DFT results

crystal	case	method	result
non-polar orthorhombic (Pbcn) ZrO2 with S on 6.25% of the anion sites	stress-free, Zr32O60S4 cell	r2SCAN+rVV10	effective coordination number of zirconium 5.5; average bond length l$_{av}$ of Zr 2.109 Å; effective coordination number of oxygen 2.9; average bond length l$_{av}$ of O 2.105 Å; effective coordination number of sulfur 3.9; average bond length l$_{av}$ of S 2.572 Å
ferroelectric orthorhombic (Pca2_1) ZrO$_2$ with 3.12% uncompensated oxygen vacancies (per O site)	clamped to the polar phase's (111) plane at -2% biaxial strain, in its own lowest orientation, Zr32O62 cell	r2SCAN+rVV10	effective coordination number of zirconium 6.5; average bond length l$_{av}$ of Zr 2.130 Å; effective coordination number of oxygen 3.4; average bond length l$_{av}$ of O 2.128 Å
antipolar orthorhombic (Pbca) ZrO2 with N on 3.12% of the anion sites and F on 3.12% of the anion sites	stress-free, Zr32O60N2F2 cell	r2SCAN+rVV10	effective coordination number of zirconium 6.8; average bond length l$_{av}$ of Zr 2.152 Å; effective coordination number of oxygen 3.4; average bond length l$_{av}$ of O 2.149 Å; effective coordination number of nitrogen 4.0; average bond length l$_{av}$ of N 2.109 Å
polar orthorhombic (Pca21) ZrO2 with N on 1.56% of the anion sites and Cl on 1.56% of the anion sites	stress-free, Zr32O62NCl cell	r2SCAN+rVV10	effective coordination number of zirconium 6.7; average bond length l$_{av}$ of Zr 2.150 Å; effective coordination number of oxygen 3.4; average bond length l$_{av}$ of O 2.149 Å; effective coordination number of nitrogen 3.8; average bond length l$_{av}$ of N 2.108 Å